Computed values

| compound | system | method | remark | principal value of A(⁶³Cu) closest to zero [MHz] | ⁶³Cu hyperfine A-tensor eigenvalue with the second-largest absolute value [MHz] | largest-magnitude principal value of the ⁶³Cu hyperfine tensor [MHz] | ⁶³Cu Fermi contact term due to core polarisation [MHz] |
|---|---|---|---|---|---|---|---|
| corundum (Al2O3) | interstitial Cu atom (Cu_i), charge +3, spin 1, about S6 symmetry, nucleus: Cu with 6 O at 1.92 Å, part of the defect and with the most spin | hybrid DFT (HSE06) | transition-metal guests' couplings missed their lab check; much of the isotropic part may be the PAW potential's error; the orbital term is left out, and may be large | -287 | -287 | -312 | -146 |
| anatase (TiO2) | substitutional Cu impurity at the Ti site (Cu_Ti), charge -2, spin 1/2, about C2v symmetry, nucleus: Cu with 6 O at 1.95 to 2.32 Å, part of the defect and with the most spin | hybrid DFT (HSE06) | transition-metal guests' couplings missed their lab check; much of the isotropic part may be the PAW potential's error; the orbital term is left out, and may be large | -77.5 | 152 | -840 | -244 |